We ran PET-OMat-S (machine-learned potential) on TaIr (110) [P4/mmm, #123] (thickness t = 4.0 Å) and found that its surface formation energy is 2.7 J m-2.

We ran DD-RSH-CAM on Ge₃Si [Pmma, #51] and found that its calculated largest energy gap near the Fermi level is 0.784 eV and its calculated occupied-unoccupied gap is 0.784 eV.

We ran PET-OMat-S (machine-learned potential) on Ti6Ni7 [R-3m] and found that its formation energy from the elements is -0.4 eV atom⁻¹.

When the (11-20) surface of RuNi [P3m1] (6.6 Å film) is calculated with r²SCAN, the density of electronic states g(E) within roughly 0.2 eV on either side of the Fermi level is 1.639 states/eV per atom.